Simulation summary

GGA-PBEsol run on hexagonal BaCuSb (P6_3/mmc, #194), r2SCAN structure (remark: without dispersion, so weakly bound layers or chains may lie too far apart; it has a gap, or nearly one, in some functional, so may be no metal) finished: ρλ along the a axis at constant λ = 121 ×10⁻¹⁶ Ω m², product of bulk resistivity and electron mean free path for current along c, with constant mean free path = 276 ×10⁻¹⁶ Ω m², product of bulk resistivity and electron mean free path ρ0λ (constant λ, conductivity averaged over directions) = 149 ×10⁻¹⁶ Ω m²
RPBE run on Rh2P (Fm-3m) (remark: not checked against measurements) finished: resistivity–mean free path product, constant-λ approximation = 9.86 ×10⁻¹⁶ Ω m²
HSE run on delta-NbNi3, r2SCAN structure, axes a < c < b finished: ρλ along the a axis at constant λ = 12.6 ×10⁻¹⁶ Ω m², ρ₀λ product along b (constant mean free path approximation) = 10.1 ×10⁻¹⁶ Ω m², product of bulk resistivity and electron mean free path for current along c, with constant mean free path = 25.7 ×10⁻¹⁶ Ω m², product of bulk resistivity and electron mean free path ρ0λ (constant λ, conductivity averaged over directions) = 13.8 ×10⁻¹⁶ Ω m²
GGA-PBEsol run on monoclinic Y2Mo3Si4 (P2_1/c, #14), r2SCAN structure, axes c < a < b finished: product of bulk resistivity and electron mean free path ρ0λ (constant λ, conductivity averaged over directions) = 47.7 ×10⁻¹⁶ Ω m²
GGA-PBEsol run on HfGe2 (Cmcm), r2SCAN structure, axes c < a < b finished: ρλ along the a axis at constant λ = 18.1 ×10⁻¹⁶ Ω m², ρ₀λ product along b (constant mean free path approximation) = 43.5 ×10⁻¹⁶ Ω m², product of bulk resistivity and electron mean free path for current along c, with constant mean free path = 16.6 ×10⁻¹⁶ Ω m², product of bulk resistivity and electron mean free path ρ0λ (constant λ, conductivity averaged over directions) = 21.6 ×10⁻¹⁶ Ω m²
HSE run on beta-brass (CuZn) (Pm-3m, #221) (remark: not checked against measurements) finished: resistivity–mean free path product, constant-λ approximation = 7.12 ×10⁻¹⁶ Ω m²
HSE run on hexagonal YCuPb (P6_3mc, #186), r2SCAN structure finished: ρλ along the a axis at constant λ = 62.2 ×10⁻¹⁶ Ω m², product of bulk resistivity and electron mean free path for current along c, with constant mean free path = 139 ×10⁻¹⁶ Ω m², product of bulk resistivity and electron mean free path ρ0λ (constant λ, conductivity averaged over directions) = 76.3 ×10⁻¹⁶ Ω m²
GGA-PBEsol run on orthorhombic Lu6Ni2Ga (Immm, #71), r2SCAN structure, axes a < b < c finished: ρλ along the a axis at constant λ = 22.8 ×10⁻¹⁶ Ω m², ρ₀λ product along b (constant mean free path approximation) = 34.6 ×10⁻¹⁶ Ω m², product of bulk resistivity and electron mean free path for current along c, with constant mean free path = 39.1 ×10⁻¹⁶ Ω m², product of bulk resistivity and electron mean free path ρ0λ (constant λ, conductivity averaged over directions) = 30.5 ×10⁻¹⁶ Ω m²
LAK run on Chevrel LiMo6S8, r2SCAN structure finished: ρλ along the a axis at constant λ = 37.1 ×10⁻¹⁶ Ω m², product of bulk resistivity and electron mean free path for current along c, with constant mean free path = 27.3 ×10⁻¹⁶ Ω m², product of bulk resistivity and electron mean free path ρ0λ (constant λ, conductivity averaged over directions) = 33.1 ×10⁻¹⁶ Ω m²
HSE run on cubic SrPb3 (Pm-3m, #221), r2SCAN structure (remark: the lattice has imaginary phonons at 295 K in one or more functionals) finished: resistivity–mean free path product, constant-λ approximation = 24.7 ×10⁻¹⁶ Ω m²
GGA-PBEsol run on C15b AuBe5, r2SCAN structure finished: resistivity–mean free path product, constant-λ approximation = 13.3 ×10⁻¹⁶ Ω m²
RPBE run on RhB (P63/mmc) (remark: not checked against measurements) finished: ρλ along the a axis at constant λ = 22.7 ×10⁻¹⁶ Ω m², product of bulk resistivity and electron mean free path for current along c, with constant mean free path = 13.5 ×10⁻¹⁶ Ω m², direction-averaged ρ₀λ product (constant mean free path approximation) = 18.5 ×10⁻¹⁶ Ω m²
HSE run on Zr3NiO (Cmcm), r2SCAN structure, axes a < c < b finished: ρλ along the a axis at constant λ = 14.5 ×10⁻¹⁶ Ω m², ρ₀λ product along b (constant mean free path approximation) = 24.6 ×10⁻¹⁶ Ω m², product of bulk resistivity and electron mean free path for current along c, with constant mean free path = 18.4 ×10⁻¹⁶ Ω m², product of bulk resistivity and electron mean free path ρ0λ (constant λ, conductivity averaged over directions) = 18.3 ×10⁻¹⁶ Ω m²
r²SCAN run on hexagonal Y5Ir3 (P6_3/mcm, #193), r2SCAN structure (remark: the structure isn't fully relaxed) finished: ρλ along the a axis at constant λ = 35.5 ×10⁻¹⁶ Ω m², product of bulk resistivity and electron mean free path for current along c, with constant mean free path = 26.2 ×10⁻¹⁶ Ω m², product of bulk resistivity and electron mean free path ρ0λ (constant λ, conductivity averaged over directions) = 31.8 ×10⁻¹⁶ Ω m²
r²SCAN run on FeAl6 (Cmcm), r2SCAN structure, axes b < a < c finished: ρλ along the a axis at constant λ = 59.2 ×10⁻¹⁶ Ω m², ρ₀λ product along b (constant mean free path approximation) = 16.3 ×10⁻¹⁶ Ω m², product of bulk resistivity and electron mean free path for current along c, with constant mean free path = 18.3 ×10⁻¹⁶ Ω m², product of bulk resistivity and electron mean free path ρ0λ (constant λ, conductivity averaged over directions) = 22.6 ×10⁻¹⁶ Ω m²
GGA-PBEsol run on tetragonal YIr2Si2 (I4/mmm, #139), r2SCAN structure finished: ρλ along the a axis at constant λ = 20.5 ×10⁻¹⁶ Ω m², product of bulk resistivity and electron mean free path for current along c, with constant mean free path = 11.7 ×10⁻¹⁶ Ω m², product of bulk resistivity and electron mean free path ρ0λ (constant λ, conductivity averaged over directions) = 16.4 ×10⁻¹⁶ Ω m²